crystal; symmetry; case; measured; theory; remark; electron effective mass m* [m₀]
BaCO3 (barium carbonate); R3m; -; -; DFT (r2SCAN); -; 0.99
AlScIn2N4; I-4m2; -; -; DFT (r2SCAN); -; 0.18
beta-silicon carbide; -; +2.4% uniaxial strain along [110], other dimensions held; unstrained SiC (zincblende, F-43m): electron mass = 0.31 m_e; WC; doubtful: differences from other cells or methods may come from unequal k-meshes, smearings or other settings; 0.30
wurtzite ZnO; P63mc; +0.75% biaxial strain in the (0001) plane; unstrained ZnO (wurtzite, P63mc): electron mass = 0.28 m_e (isotropic); DFT (PBEsol); -; 0.14
CdZnS2; P-4m2; -; -; WC; -; 0.14
sinoite (disilicon dinitride oxide); -; at 12 GPa; -; DFT (LDA); -; 0.48
NaN3 (sodium azide); R-3m; +3% uniaxial strain along [11-20]; -; DFT (PBEsol); doubtful: the cells may differ in a second way, such as a distortion that only some of them made, so their differences needn't come from the stated change; 1.05
Al3PAs2; P3m1; -; -; DFT (PBEsol); -; 0.32
zinc-blende CdS; F-43m; -; CdS (phase not stated): electron mass = 0.21 m_e (weighted average over directions); DFT (PBEsol); -; 0.11
GaBAsSb; R3m; -; -; PBEsol+SOC; -; 0.30
cubic cadmium telluride; -; +0.5% biaxial strain in the (001) plane; unstrained CdTe (F-43m): electron mass = 0.096 m_e (298 K, density-of-states); DFT (PBEsol); -; 0.05
chalcopyrite lithium gallium telluride; -; -; -; DFT (LDA); -; 0.47